Simulation summary

SnHfBa2O6 (Fm-3m, no. 225); r2SCAN meta-GGA; atomic volume 14.3 Å³/atom
Bi3Sc4Te(010) surface (Cmmm, no. 65); r2SCAN meta-GGA (remark: on the Sc2BiTe side of (010), next to Bi and Sc); N2 dissociation barrier relative to the adsorbed molecule at the r2SCAN level 1.01 eV; activation barrier E_a for dissociative adsorption of N2(g) calculated with the r2SCAN functional 1.85 eV
Hg2Ag2Zr15Sb(20-25) surface (R-3m, no. 166); r2SCAN+rVV10; surface energy σ 1.87 J/m2
orthorhombic rhodium monogermanide(011) surface; r2SCAN meta-GGA; r2SCAN energy change on adsorption of H2O without dissociation -0.37 eV